Calculated properties

| Compound | Space group | Case | Theory | Remark | Result |
|---|---|---|---|---|---|
| C₆H₄F₄Br₂N₂ | No. 2 | - | rVV10 | doubtful | me* 5.43 m_e |
| C4Br6 | R-3m | at 4.5 GPa | HSE06+D3 | - | computed direct gap Eg,dir 3.638 eV; harmonic mean of the directional hole effective masses 0.989 m_e |
| RuNiAl | No. 156 | - | PET-OMat-S (machine-learned potential) | without LO-TO splitting | highest-frequency Γ mode without LO–TO splitting 367 cm-1 |
| rock-salt TaC | No. 225 | ε_[110] = -0.8%, uniaxial | HSE06 hybrid DFT | - | near-Fermi-level density of states (DOS, window half-width ≈ 0.2 eV) 0.250 states/eV per atom; mean carrier speed at the Fermi energy 11.94 10⁵ m/s; energy difference ΔE with respect to the unstrained lattice 1.189 meV atom⁻¹; axial stress under uniaxial loading (tensile positive) -4.431 GPa |
| CaLa₂PbO₆ | No. 148 | - | DFT (PBEsol) | - | cell volume per atom 15 Å^3/atom |
| TiIr₅ | No. 216 | keeping the TiCo₅ lattice | r2SCAN meta-GGA | - | bulk modulus K 895 GPa |
| WHfTe₄ | No. 8 | keeping the WVTe₄ lattice | DFT-LDA | - | near-Fermi-level density of states (DOS, window half-width ≈ 0.2 eV) 0.583 states/eV per atom |
| Fe₂Ni₃Ge | No. 164 | P = 4.5 GPa | TM | - | near-Fermi-level density of states (DOS, window half-width ≈ 0.4 eV) 0.746 states/eV per atom; DOS spin polarization near EF -35.61 %; largest single-site spin moment (m_max) 2.708 μ_B |
| LaRhP | No. 194 | - | r2SCAN meta-GGA | - | lowest zone-center optical phonon frequency (negative if imaginary) 42.77 cm-1 |
| Sr5Ga5Pb | P-6m2 | - | PET-MAD-S 1.6 (machine-learned potential) | - | G_Hill 23.81 GPa; isotropic Young's modulus in the Voigt–Reuss–Hill (VRH) scheme 58.87 GPa; elastic modulus C11 65.12 GPa; elastic modulus C12 21.99 GPa; elastic modulus C13 20.46 GPa; elastic modulus C33 79.74 GPa |
| CuAu-type CuInS₂ | - | uniaxial ε_[110] = +1%, ε⊥ = 0 | rMS-RPBEl | - | energy difference ΔE with respect to the unstrained lattice 0.189 meV atom⁻¹; axial stress under uniaxial loading (tensile positive) 0.922 GPa |
| Ba2ZrO2Se2 | I4/mmm | - | SevenNet-0 (machine-learned potential) | - | formation energy per atom -2.5 eV atom⁻¹ |
| CoCu₃Sn₄ | No. 164 | - | r2SCAN meta-GGA | - | elastic modulus C33 156.9 GPa; elastic modulus C44 66.54 GPa; isotropic Poisson ratio (VRH) 0.318; longitudinal wave velocity of the polycrystalline aggregate 4.318 km s⁻¹; S-wave velocity of the polycrystalline material 2.229 km s⁻¹; θD from the mean sound velocity 283.3 K |
| MgIn₂SiN₄ | No. 121 | - | r2SCAN meta-GGA | - | cell volume per atom 13 Å^3/atom |
| VW₄Ge₃ | No. 140 | ε_biax = +0.75% in the (001) plane | r2SCAN meta-GGA | - | cell volume per atom 15 Å^3/atom |
| Zr₄InSiC₂ | No. 187 | - | DFT (PBEsol) | - | near-Fermi-level density of states (DOS, window half-width ≈ 0.2 eV) 0.362 states/eV per atom |
| SiSn | No. 82 | - | BEEF-vdW | doubtful | me* 0.03 m_e |
| ZnNiO2 | R3m | spins up-down-up-down | DFT (PBEsol) | - | avg. NN distance rNN 1.939 Å |
| Ta₃Nb₃W₄Mo₄ | No. 38 | Amm2 configuration, 67% heteroatomic pairs | DFT (PBEsol) | - | bulk modulus K 253 GPa |
| UPt₂In | No. 139 | - | MACE-MPA-0 (machine-learned potential) | - | bulk modulus K 124 GPa |
| Ba₆SbP₅ | No. 157 | - | DFT (PBEsol) | doubtful: two programs disagree under PBEsol | harmonic mean of the directional hole effective masses 0.550 m_e |
| InGa₂BSb₄ | No. 160 | P = 2 GPa | HISS | - | computed energy band gap 0.0 eV |
| In₃Al₂PSb₄ | No. 5 | - | mTASK | - | computed energy band gap 1.6 eV |
| Hf₄Mn | No. 72 | ε_biax = +0.5% in the (001) plane | DFT (PBEsol) | - | cell length a 5.809 Å; cell length b 12.70 Å; unit cell dimension c 5.305 Å; density 13.04 g/cc; avg. NN distance rNN 2.642 Å; shortest Hf–neighbor distance in the first coordination shell 2.563 Å |
| Cu₂ZnSiTe₄ | No. 39 | - | DFT (PBEsol) | - | cell volume per atom 26 Å^3/atom |
| SrPbTeO₆ | No. 149 | - | r2SCAN meta-GGA | - | harmonic mean of the directional hole effective masses 4.538 m_e; G_Hill 41.30 GPa; isotropic Young's modulus in the Voigt–Reuss–Hill (VRH) scheme 107.6 GPa; elastic modulus C11 199.5 GPa; elastic modulus C12 105.9 GPa |
| TaMoN | No. 129 | ε_[001] = -2%, uniaxial | vdW-DF3-opt2 | - | near-Fermi-level density of states (DOS, window half-width ≈ 0.2 eV) 0.283 states/eV per atom |
| Li2GeSe3 | Cm | - | DFT (PBEsol) | - | lowest zone-center optical phonon frequency (negative if imaginary) 34.48 cm-1 |
| In₃Ga₃AsP₅ | No. 6 | - | HSE06 hybrid DFT | - | cell volume per atom 25 Å^3/atom |
| ZrTiS₃Se | No. 8 | - | r2SCAN+D3(BJ) | - | computed direct gap Eg,dir 0.254 eV |
| W5Sb4 | I4/m | - | PET-OMAD-S (machine-learned potential) | - | formation energy per atom 0.3 eV atom⁻¹ |
| Ti2Co2Pd2GaAl | P-4m2 | - | HSE03 | - | total magnetic moment per atom 0.5 μB/atom |